Compound; Case; Method; Remark; Total electron-impact ionization cross section Q_ion(100 eV) [Å²]; Total electron-impact ionization cross section Q_ion(200 eV) [Å²]; Total electron-impact ionization cross section Q_ion(500 eV) [Å²]; Total electron-impact ionization cross section Q_ion(1000 eV) [Å²]
gaseous PtCl(CO); name: carbonylchloroplatinum; binary-encounter-Bethe (BEB) theory on G0W0 levels//ωB97X-D3(BJ); not checked against measurements; 12.6; 10.2; 6.14; 3.75
gaseous Si(SiH3)Cl3; name: trichloro(silyl)silane; binary-encounter-Bethe (BEB) theory on G0W0 levels//ωB97X-D3(BJ); not checked against measurements; 16.4; 12.4; 6.97; 4.15